Simulation summary

Compound  System  Method  Remark  Coverage-induced change in adsorption energy from the clean surface (positive if weaker) [eV]
SiHI<sub>2</sub> on CoSi(100) with mixed Co/Si termination and a Me-amd precoverage of 3.2 per nm²  1.56 nm² cell, Me-amd: N,N'-dimethylacetamidinate  r²SCAN+rVV10//rev-vdW-DF2  the same calculation in rev-vdW-DF2 missed its lab check on clean surfaces; the layer has a lower arrangement that the search missed; the slab's lower magnetic state isn't used; the clean surface's cell may differ in width  1.46
N<sub>2</sub>H<sub>4</sub> on Ru(10-15) precovered with 1.8 ethylbenzene molecules per nm²  1.69 nm² cell, PhEt: ethylbenzene  optB88-vdW//rev-vdW-DF2  the same calculation in rev-vdW-DF2 missed its lab check on clean surfaces; the clean surface's cell may differ in width  0.57
CH<sub>2</sub>CH<sub>2</sub>I adsorbed on (111)-oriented iridium after prior adsorption of 1.9 C₅H₅ groups per nm²  slab area 1.61 × 10⁻¹⁴ cm² per cell  RPBE//rev-vdW-DF2  the same calculation in rev-vdW-DF2 missed its lab check on clean surfaces; the layer has a lower arrangement that the search missed; the clean surface's cell may differ in width  0.50
RhCp(CO)2 adsorbed on Rh(211) precovered with 7.3 CO per nm²  slab area 1.78 × 10⁻¹⁴ cm² per cell  r²SCAN+rVV10//rev-vdW-DF2  the same calculation in rev-vdW-DF2 missed its lab check on clean surfaces; a bond is so stretched that an adsorbate may be little more than its pieces; it may split as it lands; the slab's lower magnetic state isn't used  1.27
Mo(N(CH<sub>3</sub>)<sub>2</sub>)4/Mo(321) with 16.2 nm⁻² of preadsorbed B  slab area 1.67 × 10⁻¹⁴ cm² per cell  rev-vdW-DF2  this method missed its lab check on clean surfaces; includes a transfer of charge that depends on the cell, and is probably overstated; an adsorbed state may be short-lived; the clean surface was searched harder than the layer; it binds differently on the clean surface  2.75
SiH<sub>3</sub>N(CH<sub>3</sub>)<sub>2</sub>* on Si-terminated tetragonal WSi<sub>2</sub>(112) with Cl* preadsorbed at 8.0 nm⁻²  slab area 1.24 × 10⁻¹⁴ cm² per cell  RPBE//rev-vdW-DF2  the same calculation in rev-vdW-DF2 missed its lab check on clean surfaces; the surface itself rearranges; the layer has a lower arrangement that the search missed; may include a further rebuilding of the surface; it binds differently on the clean surface  0.51